{"formula": "IGZO (InGaZnO4)", "sg": "R3m, no. 160", "case": "(11-20) slab, 6.6 Å thick layer", "xc": "GGA-PBEsol", "average nearest-neighbour interatomic distance [Å]": 1.936, "film thickness measured between the outermost atomic centers [Å]": 5.240, "shortest nearest-neighbor distance [Å]": 1.852}
{"formula": "MgSiO3", "sg": "C2/m", "case": "(001) surface, 22.2 Å film", "xc": "r²SCAN", "calculated minimum vertical band gap [eV]": 3.491, "lab value": "bulk MgSiO3 (enstatite, Pbca): band gap = 8.8 eV (300 K, normal-incidence specular reflectance)"}
{"formula": "BiSbSe2Te", "sg": "C2/m, no. 12", "case": "free-standing 2D crystal, 1-layer slab", "xc": "SevenNet-0+D3(BJ) (machine-learned potential)", "ΔH_f [eV/atom]": -0.20}
{"formula": "TlBi2(11-20) surface", "sg": "P6/mmm, no. 191", "case": "5.8 Å thick layer", "xc": "GGA-PBE", "electron work function [eV]": 3.69}
{"formula": "CrTiHfN3", "sg": "Imm2, no. 44", "xc": "r²SCAN", "net magnetic moment μ [μB per atom]": 0.38}
{"formula": "LiAl5O8", "sg": "Pmna, no. 53", "case": "neutral Al vacancy (site 3 of 3), 28-atom host supercell, chemical potentials taken from the elemental phases", "xc": "SevenNet-0 (machine-learned potential)", "energy of formation [eV]": 11.51}
{"formula": "RhCo4(1 1 0) surface", "sg": "I4/m, no. 87", "case": "11.9 Å thick layer", "xc": "GGA-PBEsol", "net magnetic moment μ [μB per atom]": 1.54}
{"formula": "TiNbRu2(1 1 0) surface", "sg": "P4/mmm, no. 123", "case": "6.6 Å thick layer", "xc": "GGA-PBE", "electron work function [eV]": 4.50}
{"formula": "L12 AlCo3", "xc": "EAM (force field)", "volume [Å3/atom]": 12.4}
{"formula": "HfZrW4", "sg": "F-43m", "case": "Cr substituting for W, 1 in 16", "xc": "GGA-PBE", "N(E) within ~0.4 eV of E_F [states/eV per atom]": 0.504}
{"formula": "TaWO4(0 1 0) surface", "sg": "Cmmm, no. 65", "case": "7.1 Å thick layer", "xc": "GGA-PBE", "surface formation energy [J m⁻²]": 1.13}
{"formula": "ReCoP", "sg": "Pnma", "xc": "GGA-PBE", "volume [Å3/atom]": 11.9}
{"formula": "rock-salt tin antimonide(0 0 1) surface", "case": "15.2 Å thick layer", "xc": "GGA-PBEsol", "electron work function [eV]": 4.26}
{"formula": "TiHfCN", "sg": "R3m", "case": "(11-20) surface, 9.4 Å film", "xc": "GGA-PBEsol", "electron work function [eV]": 3.39}
{"formula": "Na6ZnSn2", "sg": "C2/m, no. 12", "case": "Sb at the Sn position, with 25% antimony", "xc": "GGA-PBE", "N(E) within ~0.4 eV of E_F [states/eV per atom]": 0.248}
{"formula": "Re18SeN5", "sg": "P1, no. 1", "case": "two solute atoms near each other", "xc": "r²SCAN", "N(E) within ~0.4 eV of E_F [states/eV per atom]": 0.418}
{"formula": "MoReSe4", "sg": "Cm, no. 8", "case": "free-standing 2D crystal, 2-layer slab", "xc": "rev-vdW-DF2", "electron work function [eV]": 4.30}
{"formula": "Sc2YGaN4", "sg": "Pmmm, no. 47", "case": "neutral Ga vacancy, 32-atom host supercell, chemical potentials taken from the elemental phases", "xc": "MACE-MPA-0 (machine-learned potential)", "energy of formation [eV]": 4.22}
{"formula": "InGaNAs", "sg": "R3m, no. 160", "case": "neutral N vacancy, -1% biaxial strain in the (0001) plane of the ordered structure, 28-atom supercell, referenced to the pure elements", "xc": "GGA-PBE", "energy of formation [eV]": 1.03}
{"formula": "TaZnB4", "sg": "Pmmm, no. 47", "case": "Ge at the Zn position, 1 in every 4 substituted", "xc": "GGA-PBE", "lattice constant a [Å]": 3.070, "lattice constant b [Å]": 3.383, "c-axis length [Å]": 5.390, "average distance from the dopant site to its 12 nearest neighbors [Å]": 2.474, "ΔV/V (per-atom volumes) [%]": 2.015}
{"formula": "ordered MoS0.5Se1.5", "sg": "Cm, no. 8", "xc": "PET-MAD-S 1.6 (machine-learned potential)", "remark": "doubtful: it includes the strain energy of another functional's geometry", "ΔH_f [eV/atom]": -0.79}
{"formula": "molybdenum disulfide (MoS2)", "case": "Nb at the Mo position in a sheet, 1 in every 12 substituted", "xc": "r2SCAN+D3(BJ)-ATM", "remark": "doubtful: the moment doesn't fit the electron count, so bands are partly filled on this k-mesh", "net spin magnetisation per cell [μ_B]": 0.873, "highest spin moment of any atom [μ_B]": 0.100}
{"formula": "Cd4Zn2S3Se3", "sg": "P3m1, no. 156", "xc": "HSE06@PBE", "calculated widest DOS gap near the Fermi level E_F [eV]": 1.656, "calculated highest occupied to lowest unoccupied eigenvalue gap [eV]": 1.656}
{"formula": "Mg4HfTiO8", "sg": "C2/m", "xc": "HSE", "calculated widest DOS gap near the Fermi level E_F [eV]": 4.609, "calculated highest occupied to lowest unoccupied eigenvalue gap [eV]": 4.609}
{"formula": "In3Te4", "sg": "Fd-3m, no. 227", "xc": "r²SCAN", "lattice constant a [Å]": 12.45}
{"formula": "InAuCuSb", "sg": "P3m1, no. 156", "xc": "LDA", "calculated bandgap energy [eV]": 0.00}
{"formula": "alpha-PbO", "sg": "P4/nmm", "case": "neutral Li interstitial, 32-atom cell, Pb-rich", "xc": "rev-vdW-DF2", "remark": "doubtful", "energy of formation [eV]": 0.21}
{"formula": "hafnium oxide (HfO2)", "case": "film with its surfaces parallel to the (001) planes, approximately 8 Å thick, with W on the outermost Hf sites", "xc": "HSE06@PBE", "EA [eV]": 2.98}
{"formula": "zinc-blende InSb", "sg": "F-43m", "case": "(110) surface, 7.0 Å film", "xc": "r²SCAN", "EA [eV]": 4.30, "lab value": "electron affinity = 4.59 eV (single crystal, (110) face, photoelectric threshold minus gap)"}
{"formula": "ordered Al0.5Ga0.5As", "sg": "P3m1, no. 156", "xc": "LDA", "volume [Å3/atom]": 22.6}
{"formula": "ordered Sb2Se0.5Te2.5", "sg": "C2/m, no. 12", "xc": "LDA", "remark": "doubtful: it includes the strain energy of another functional's geometry", "ΔH_f [eV/atom]": -0.12}
{"formula": "gold (Au)", "sg": "Im-3m, no. 229", "case": "(0 0 1) slab, 8.3 Å thick layer", "xc": "PW91", "N(E) within ~0.2 eV of E_F [states/eV per atom]": 0.319}